Within SG4, C15 HfCr2 is found to have a volume per atom of 14 Å³/atom.

CsSrBiBr6 (space group P312) (-0.8% biaxial strain in the (11-20) plane) was studied in PET-OMat-S+D3(BJ) (machine-learned potential), where its volume per atom equals 43 Å³/atom.